| crystal | symmetry | functional | mass per unit volume [g/cm^3] | cohesive energy (E_coh) [eV per atom] |
|---|---|---|---|---|
| ZnIn2SnN4 | I-42m | DFT-r2SCAN | 6.71 | 3.66 |